Calculated properties

Within MACE-MPA-0 (machine-learned potential), Mg₃Pt₆Co₂Ni (C2/m) is found to have a formation energy of -0.44 eV/atom. Within GGA-PBEsol, MgZnGeO4 (Imma) is found to have a mean electronic relative permittivity of 3.947 and a long-wavelength refractive index (mean over directions) of 1.987. Within GGA-PBEsol, wolframite-type gallium orthotantalate is found to have a static dielectric constant of 22.5. Within SOGGA, BeCd₂ZnSe₄ (R3m) is found to have a mean electron effective mass of 0.10 m_e. Within PET-OMat-S (machine-learned potential), NiAu₂CuSn₂ (Immm) (uniaxial strain ∥ [001]: +0.75%) is found to have a volume of 18.3 Å³/atom. Zr₄TiZn (P4/mmm) was studied in DFT-LDA, where its density of states within about 0.2 eV of the Fermi level equals 1.096 states/eV per atom. Within r²SCAN+D3(BJ), Sc₂YGaN₄ (R3m) is found to have a volume of 11.5 Å³/atom. Experiment gives MnAlGe (P4/nmm) a saturation moment per atom of 0.567 μB (Cu2Sb type, spontaneous moment). Within HSE, Cu2Sb-type MnAlGe (P4/nmm) is found to have a net magnetic moment of 1.19 μB/atom.